We ran binary-encounter-Bethe (BEB) theory on G0W0 levels//ωB97X-D3(BJ) on gaseous InF2(OH) (name: difluoro(hydroxo)indium) (remark: not checked against measurements) and found that its σ_ion (total, electron impact, 200 eV) is 7.60 Å², its σ_ion (total, electron impact, 500 eV) is 5.04 Å² and its σ_ion (total, electron impact, 1000 eV) is 3.22 Å².

When gaseous Ni(allyl) (name: (allyl)nickel) is calculated with binary-encounter-Bethe (BEB) theory on Hartree-Fock orbitals with an ωB97M-V threshold (remark: not checked against measurements; its ionization threshold is unsure), the σ_ion (total, electron impact, 200 eV) is 9.09 Å², the σ_ion (total, electron impact, 500 eV) is 5.79 Å² and the σ_ion (total, electron impact, 1000 eV) is 3.66 Å².